Simulation summary

r²SCAN+rVV10 predicts that the etch step (*Si)2(*SiCl)SiCl + Br2(g) → (*Si)2SiBrCl + *SiBrCl (Br2 breaking the Si-Si dimer bond) on Si(100)-(2×1):Cl with one Cl per dimer atom (lateral cell size: 1.18 nm²) (remark: a ligand bridges two atoms, which the equation doesn't show) has a length of the new Si-Br bond in the product (shorter of two) of 2.30 Å and a length of the new Si-Br bond in the product (longer of two) of 2.31 Å.